Calculated properties

Task: estimate the r2SCAN with half a core hole result for an O atom (neighbours Ga at 1.83 Å (which has 4 O), Ga at 1.84 Å (4 O), Zn at 2.02 Å (5 O)) in amorphous Ga-Zn mixed oxide with a molar Ga-to-Zn ratio of 5:1 (quenched sample no. 7, free of defects, convolved with a 1 eV broadening function, energies calibrated on the observed peak of ZnO) (remark: such values missed their lab check; a learned potential made the glass).
Answer: O K-edge absorption onset at a cross section of 0.25 Mb 532.91 eV, spectral centroid Ec of the oxygen K-edge absorption in the range 528 to 548 eV 539.31 eV, O K-edge XAS peak position (1st of 3 peaks) 535.7 eV, energy of the 2nd of 3 peaks in the O K-edge XANES 541.7 eV and hν at O K-edge XAS peak 3 of 3 544.9 eV